DFT results

formula	space group	system	method	near-Fermi-level density of states (DOS, window half-width ≈ 0.2 eV) [states/eV per atom]	spin polarization near the Fermi level [%]	max. atomic spin moment m_s [Bohr magnetons]
rutile VO2(100)	#136	4.5 Å film	PBEsol	0.398	98.09	1.001